{"formula": "film of monoclinic NbSe3(10-1) on W(100) [Im-3m], lattice match 2", "xc": "r²SCAN+rVV10", "work per unit area to separate the interface into two free surfaces [J/m2]": 2.66, "shortest nearest-neighbor distance across the interface [angstrom]": 2.49, "contact potential [eV]": 0.342}
{"formula": "film of InSe(0001) [P63/mmc] on cubic Ge(111)", "xc": "r²SCAN+rVV10", "work per unit area to separate the interface into two free surfaces [J/m2]": 0.574, "shortest nearest-neighbor distance across the interface [angstrom]": 3.42, "interface dipole [eV]": -0.0542}